First-principles data

When magnesium lanthanum lutetium oxide (MgLaLuO4) (I4mm) (at p = 6 GPa) is calculated with HSE06@PBE, the computed smallest direct gap is 4.822 eV.

We ran DFT (PBE) on PbSe2O5 (P21/c) (-1.5% uniaxial strain along [010]) and found that its computed smallest direct gap is 3.248 eV.